cadmium oxide CdO (space group Pm-3n) by DFT-r2SCAN => distance between the nearest cadmium and oxygen atoms 2.20 Å
Ag3BiS3 (space group R3c) by DFT-r2SCAN => distance between the nearest silver and sulfur atoms 2.46 Å, distance between the nearest bismuth and sulfur atoms 2.59 Å
potassium sodium mercury arsenide K2Na2HgAs2 (space group R-3m) by r2SCAN+rVV10 => distance between the nearest mercury and arsenic atoms 2.47 Å, distance between the nearest sodium and arsenic atoms 3.15 Å, distance between the nearest potassium and arsenic atoms 3.27 Å
RbCeP2S6 (space group P2_1/c) by r2SCAN+rVV10 => distance between the nearest phosphorus and sulfur atoms 2.00 Å, distance between the nearest cerium and sulfur atoms 2.97 Å, distance between the nearest rubidium and sulfur atoms 3.29 Å
cesium strontium cadmium sulfide Cs2SrCd2S4 (space group C2/m) by r2SCAN+rVV10 => distance between the nearest cadmium and sulfur atoms 2.47 Å, distance between the nearest strontium and sulfur atoms 2.97 Å, distance between the nearest cesium and sulfur atoms 3.58 Å
Ca2ZnBi2 intermetallic (space group Ibam) by r2SCAN+rVV10 => distance between the nearest zinc and bismuth atoms 2.79 Å, distance between the nearest calcium and zinc atoms 3.11 Å
manganese aluminum oxide MnAlO4 (space group I4_1md) by r2SCAN+U => distance between the nearest manganese and oxygen atoms 1.85 Å, distance between the nearest aluminum and oxygen atoms 1.87 Å
La3YIn4 intermetallic (space group P4/mmm) by DFT-r2SCAN => distance between the nearest yttrium and indium atoms 3.25 Å, distance between the nearest lanthanum and indium atoms 3.42 Å
Mg8Zn2Sn intermetallic (space group C2/m) by DFT-r2SCAN => distance between the nearest magnesium and zinc atoms 2.71 Å, distance between the nearest magnesium and tin atoms 3.00 Å
SrGaAtO6 (space group P-31c) by DFT-r2SCAN => distance between the nearest gallium and oxygen atoms 1.99 Å, distance between the nearest astatine and oxygen atoms 2.00 Å, distance between the nearest strontium and oxygen atoms 2.55 Å
sodium copper fluoride NaCuF3 (space group P2_1/c) by DFT-r2SCAN => distance between the nearest copper and fluorine atoms 1.86 Å, distance between the nearest sodium and fluorine atoms 2.26 Å
C18H30Ni2O24Zn (space group C2) by r2SCAN+U+rVV10 => distance between the nearest hydrogen and oxygen atoms 0.97 Å, distance between the nearest hydrogen and carbon atoms 1.08 Å, distance between the nearest carbon and oxygen atoms 1.26 Å, closest C–C contact distance 1.39 Å, distance between the nearest zinc and oxygen atoms 2.00 Å, distance between the nearest nickel and oxygen atoms 2.02 Å